Simulation summary

When GeSi7 (No. 215) is calculated with HSE, the formation energy is 0.0 eV atom⁻¹.

When Al2GeTe (No. 122) is calculated with r2SCAN+rVV10, the formation energy is -0.2 eV atom⁻¹.

We ran r²SCAN on ZnAlPS (No. 25) and found that its formation energy is -0.8 eV atom⁻¹.

When AuGeTe (Pmn21) is calculated with LDA, the formation energy is 0.0 eV atom⁻¹.

We ran r²SCAN on Ca2MgZn (Cmcm) and found that its formation energy is -0.2 eV atom⁻¹.

When Ba4ZnO (No. 63) is calculated with r²SCAN, the formation energy is -1.0 eV atom⁻¹.

When PdCrF6 (No. 2) is calculated with r2SCAN+U, the formation energy is -2.2 eV atom⁻¹.

We ran r²SCAN on Zn2Sc2O5 (R3m) and found that its formation energy is -2.8 eV atom⁻¹.

We ran r2SCANh on Hf7TiO16 (No. 1) and found that its formation energy is -3.7 eV atom⁻¹.

We ran r²SCAN on KBePO4 (No. 33) and found that its formation energy is -2.7 eV atom⁻¹.

Experimentally, SrZrO3 (Pnma) has a formation enthalpy of -1767.3 kJ/mol (298 K). When SrZrO3 (No. 62) is calculated with r²SCAN, the formation energy is -3.6 eV atom⁻¹.

When SrFe4Sb12 (No. 204) is calculated with r²SCAN, the formation energy is -0.1 eV atom⁻¹.